{"formula": "cubic BeCd3Se4", "sg": "P-43m, no. 215", "xc": "r2SCAN", "formation energy [eV/atom]": -0.77}